{"compound": "α-quartz SiO2", "space_group": "P3221", "system": "interstitial F next to interstitial H, charge -1, spin 1/2, about C1 symmetry, nucleus: O with 2 Si at 1.61 Å, 2.31 Å from the atom with the most spin", "method": "PBEsol on HSE06 geometries", "remark": "this charge is never the stable one", "isotropic ¹⁷O hyperfine coupling a [MHz]": -31.1, "axial ¹⁷O hyperfine coupling b (A∥ = a + 2b) [MHz]": -4.81, "quadrupole coupling eQVzz/h of ¹⁷O [MHz]": -5.23, "net spin on the atom (in its Voronoi cell) [electrons]": 0.030}
{"compound": "monoclinic HfO2", "space_group": "P21/c", "system": "Cr on Hf's site, charge -1, spin 3/2, about C1 symmetry, nucleus: O with 1 Cr at 1.92 Å and 2 Hf at 2.02 to 2.11 Å, 1.92 Å from the atom with the most spin", "method": "r²SCAN on HSE06 geometries", "remark": "in a test radical the isotropic part was over 25% off the all-electron value", "isotropic ¹⁷O hyperfine coupling a [MHz]": 1.33, "axial ¹⁷O hyperfine coupling b (A∥ = a + 2b) [MHz]": 1.67}
{"compound": "α-aluminium oxide", "space_group": "R-3c, no. 167", "system": "silicon substituting for aluminum paired with an aluminum vacancy, charge +1, spin 3/2, about C3 symmetry, nucleus: O with 3 Al at 1.87 to 1.94 Å, with the most spin, mean of 3 alike", "method": "HSE06", "remark": "the ground state is unsure", "isotropic ¹⁷O hyperfine coupling a [MHz]": -16.0, "axial ¹⁷O hyperfine coupling b (A∥ = a + 2b) [MHz]": -40.7, "quadrupole coupling eQVzz/h of ¹⁷O [MHz]": -13.2, "field-gradient asymmetry η": 0.22, "net spin on the atom (in its Voronoi cell) [electrons]": 0.786, "net s spin on the atom (in its PAW sphere) [electrons]": 0.012}
{"compound": "4H-carborundum", "space_group": "P6₃mc, no. 186", "system": "boron substituting for silicon paired with oxygen substituting for carbon, 4H polytype, charge 0, spin 1/2, on the hexagonal site of C and the quasi-cubic site of Si, about Cs symmetry, nucleus: O with 3 Si at 1.83 to 1.85 Å, part of the defect, 2.79 Å from the atom with the most spin", "method": "HSE06", "isotropic ¹⁷O hyperfine coupling a [MHz]": -92.8, "axial ¹⁷O hyperfine coupling b (A∥ = a + 2b) [MHz]": -1.28, "quadrupole coupling eQVzz/h of ¹⁷O [MHz]": 6.54, "field-gradient asymmetry η": 0.06, "net spin on the atom (in its Voronoi cell) [electrons]": 0.028, "net s spin on the atom (in its PAW sphere) [electrons]": 0.009}
{"compound": "InGaZnO4", "space_group": "P2/m", "system": "Mg on Zn's site next to Zn on Ga's site, Ga and Zn ordered in rows, charge 0, spin 1/2, about C1 symmetry, nucleus: O with 1 Ga at 1.94 Å, 1 Mg at 2.04 Å and 1 Zn at 2.08 Å, with the most spin", "method": "r²SCAN on HSE06 geometries", "remark": "in a test radical the isotropic part was over 25% off the all-electron value", "isotropic ¹⁷O hyperfine coupling a [MHz]": -66.3, "axial ¹⁷O hyperfine coupling b (A∥ = a + 2b) [MHz]": -87.9}